First-principles data

- ordered Zr0.5Ti0.5AgCuIn (space group P-4m2, #115), in the unit cell of ZrTiPd2Cu2In2: PBEsol+DMFT largest long-lived d-shell local moment in the paramagnetic state 0.279 Bohr magnetons, instantaneous d-shell moment (maximum over sites) 1.703 Bohr magnetons, effective mass enhancement 1.159
- Sc4RuIr3 (space group I4/mmm, #139): PBEsol+DMFT largest long-lived d-shell local moment in the paramagnetic state 0.056 Bohr magnetons, instantaneous d-shell moment (maximum over sites) 1.417 Bohr magnetons, effective mass enhancement 1.020
- Hf3NbC2Si2 (space group P3m1, #156): PBEsol+DMFT largest long-lived d-shell local moment in the paramagnetic state 0.126 Bohr magnetons, instantaneous d-shell moment (maximum over sites) 1.698 Bohr magnetons, effective mass enhancement 1.036
- Sr2CrNbO6 (space group C2/m), at 2 GPa: PBEsol+DMFT (remark: not the ground state) largest long-lived d-shell local moment in the paramagnetic state 2.872 Bohr magnetons, instantaneous d-shell moment (maximum over sites) 3.033 Bohr magnetons